Computed values

r2SCAN gives Ca2Ni3Ge (R-3m, no. 166) a principal EFG component Vzz at the Ca site of 0.40 ×10²¹ V/m², an EFG asymmetry parameter η at the Ca site of 0.00, an absolute value of eQV_zz/h at the calcium nucleus of 0.394 MHz, a highest pure quadrupole resonance frequency of calcium of 0.084 MHz, a principal EFG component Vzz at the Ni site of 2.18 ×10²¹ V/m² and an EFG asymmetry parameter η at the Ni site of 0.66. r2SCAN predicts that K3GdSi2O7 (P63/mcm) has a principal EFG component Vzz at the Si site of 2.60 ×10²¹ V/m² and an EFG asymmetry parameter η at the Si site of 0.13. r²SCAN+U gives Sr2UPuO6 (P2_1/c, no. 14) a principal EFG component Vzz at the Sr site of -5.75 ×10²¹ V/m², an EFG asymmetry parameter η at the Sr site of 0.59, an absolute value of eQV_zz/h at the strontium nucleus of 42.4 MHz and a highest pure quadrupole resonance frequency of strontium of 6.86 MHz. r2SCAN gives ZnInGaS4 (I-4) a principal EFG component Vzz at the S site of -9.70 ×10²¹ V/m², an EFG asymmetry parameter η at the S site of 0.39, an absolute value of eQV_zz/h at the sulfur nucleus of 16.3 MHz and a highest pure quadrupole resonance frequency of sulfur of 8.34 MHz. r²SCAN+rVV10 predicts that NaAuThSe3 (Cmcm, no. 63) has a principal EFG component Vzz at the Na site of -0.24 ×10²¹ V/m², an EFG asymmetry parameter η at the Na site of 0.42, an absolute value of eQV_zz/h at the sodium nucleus of 0.610 MHz, a highest pure quadrupole resonance frequency of sodium of 0.314 MHz, a principal EFG component Vzz at the Th site of 11.3 ×10²¹ V/m² and an EFG asymmetry parameter η at the Th site of 0.64. r2SCAN gives MgIn2Sn5 (Imm2, no. 44) a principal EFG component Vzz at the Mg site of 0.13 ×10²¹ V/m², an EFG asymmetry parameter η at the Mg site of 0.78, an absolute value of eQV_zz/h at the magnesium nucleus of 0.626 MHz and a highest pure quadrupole resonance frequency of magnesium of 0.172 MHz. r2SCAN predicts that YVGe (P4/nmm, no. 129) has a principal EFG component Vzz at the Ge site of 1.61 ×10²¹ V/m², an EFG asymmetry parameter η at the Ge site of 0.00, an absolute value of eQV_zz/h at the germanium nucleus of 7.65 MHz and a highest pure quadrupole resonance frequency of germanium of 1.27 MHz. r2SCAN gives YMn6GaGe5 (P-6m2) a principal EFG component Vzz at the Ga site of -14.5 ×10²¹ V/m², an EFG asymmetry parameter η at the Ga site of 0.06, an absolute value of eQV_zz/h at the gallium nucleus of 59.8 MHz and a highest pure quadrupole resonance frequency of gallium of 29.9 MHz. r2SCAN predicts that Sr2AgZn3Si4 (P-4m2, no. 115) has a principal EFG component Vzz at the Sr site of 1.83 ×10²¹ V/m², an EFG asymmetry parameter η at the Sr site of 0.57, an absolute value of eQV_zz/h at the strontium nucleus of 13.5 MHz, a highest pure quadrupole resonance frequency of strontium of 2.19 MHz, a principal EFG component Vzz at the Ag site of -3.22 ×10²¹ V/m² and an EFG asymmetry parameter η at the Ag site of 0.00. r2SCAN gives Pr3Mn4Sn4 (Immm, no. 71) a principal EFG component Vzz at the Mn site of -2.90 ×10²¹ V/m², an EFG asymmetry parameter η at the Mn site of 0.38, an absolute value of eQV_zz/h at the manganese nucleus of 23.1 MHz and a highest pure quadrupole resonance frequency of manganese of 6.76 MHz. r2SCAN predicts that Nb7Ru6B8 (P6/m) has a principal EFG component Vzz at the Ru site of 7.39 ×10²¹ V/m², an EFG asymmetry parameter η at the Ru site of 0.92, an absolute value of eQV_zz/h at the ruthenium nucleus of 82.2 MHz and a highest pure quadrupole resonance frequency of ruthenium of 22.0 MHz. r²SCAN+rVV10 predicts that K2MnSb2Se6 (C2/m, no. 12) has a principal EFG component Vzz at the K site of -2.13 ×10²¹ V/m², an EFG asymmetry parameter η at the K site of 0.38, an absolute value of eQV_zz/h at the potassium nucleus of 3.10 MHz, a highest pure quadrupole resonance frequency of potassium of 1.59 MHz, a principal EFG component Vzz at the Mn site of 2.34 ×10²¹ V/m² and an EFG asymmetry parameter η at the Mn site of 0.17.